chalcopyrite zinc tin diarsenide, Co dopant on a Zn site, substitution level 1/10 by r2SCAN+rVV10 (remark: doubtful: it includes the strain energy of another functional's geometry) => substitution energy E_sub 0.93 eV
ordered ZnS0.6Te0.4 (Cm), neutral Te-on-Zn antisite defect (site 2 of 5), 30-atom host supercell by HISS => theoretical widest band gap in the vicinity of the Fermi level 1.666 eV, theoretical energy gap between occupied and unoccupied states 1.666 eV
Ti4MnSe8 (R-3m), Sn dopant on a Ti site (site 2 of 2), substitution level 1/16 by r²SCAN (remark: doubtful) => substitution energy E_sub 2.80 eV
Sn2Si5C4Ge3 (Cm) by PET-OMat-S (machine-learned potential) => arithmetic mean of the Voigt and Reuss shear moduli 61.15 GPa, E_Hill 154.8 GPa, Voigt-Reuss-Hill Poisson ratio ν_VRH 0.265, estimated Vickers hardness (empirical correlation) 9.233 GPa
A15 Nb3Ga by r²SCAN => mass per unit volume 8.432 g cm⁻³, mean NN distance 2.655 Å, unit-cell edge length a 5.158 Å, mean interatomic distance between niobium and its 14 nearest neighbouring atoms 2.997 Å; vs experimental value: a = 5.165 Å (A15)
In5PAs3Sb (C2), Ge substituting for As (site 2 of 3), 1 in 9 by r2SCAN+SOC (remark: doubtful: it includes the strain energy of another functional's geometry) => substitution energy E_sub 1.43 eV
AgAlTe2 (I-42d), Cd substituting for Al, 1 in 8 by PET-OMat-S (machine-learned potential) => substitution energy E_sub 0.45 eV
MnRh2Ga (Fm-3m), (110) surface, 10.6 Å film by HSE06 => E_vac − EF 4.55 eV
Pt2PdTe6 (P-31m), (10-10) facet, 12.1 Å slab by r²SCAN => mean NN distance 2.633 Å, distance between the top and bottom atomic planes of the slab 10.31 Å, smallest interatomic separation 2.593 Å
PtNiSi (P4/nmm) by PBEsol+DMFT => largest screened d-shell local moment in the paramagnetic phase 0.030 μ_B, largest instantaneous d-shell magnetic moment 0.948 μ_B
Ag7Al (P-1), neutral N interstitial, 24-atom host supercell by r²SCAN => N(E) within ~0.4 eV of EF 0.255 states/eV per atom
La2RuCo3 (P6_3/mmc), (10-10) facet, 4.4 Å slab by HSE06 => magnetic moment 0.95 μB/atom